Simulation summary

When gas-phase abstraction from AlH(CH$_3$)$_2$ by OH to form Al(CH$_3$)$_2$ and H$_2$O is calculated with ωB97X-D3(BJ), the partial atomic charge (Hirshfeld) on Al in product 1 is 0.37 e, the interatomic distance R(O-H) of the newly created bond in the second product is 0.96 Å, the O–H Mayer bond order in the second product (new bond) is 1.00 and the O Hirshfeld charge (product 2) is -0.33 e.
We ran ωB97X-D3(BJ) on the gas-phase abstraction AlF3 + H → AlF2 + HF and found that its partial atomic charge (Hirshfeld) on Al in product 1 is 0.60 e, its interatomic distance R(H-F) of the newly created bond in the second product is 0.93 Å and its H–F Mayer bond order in the second product (new bond) is 0.97.